Computed values

[HSE06 on r2SCAN+rVV10 geometries] dual cation-doped m-ZrO2 (P21/c) with Gd on 6.25% and Ce on 3.12% of cation sites and charge-compensating vacancies on 1.56% of O sites, stress-free, one quasi-random Zr29Gd2CeO63 cell (remark: not checked against measurements): energy above the polar orthorhombic phase (Pca2_1) = -37.8 meV per formula unit
[PBEsol] antipolar orthorhombic Pbca Hf0.5Zr0.5O2 with cation fractions of 12.5% lanthanum and 12.5% niobium, stress-free, one quasi-random Hf12Zr12La4Nb4O64 cell (remark: not checked against measurements): energy above the polar orthorhombic phase (Pca2_1) = -2.1 meV per formula unit